Formula  Space group  Case  Theory  Vacuum work function [eV]
Sc2AgGa2  P4/mbm  (100) surface, 10.1 Å film  r2SCAN  3.71
(11-20) BaRh2In surface  R-3m  film 4.6 angstroms in thickness  HSE06  3.53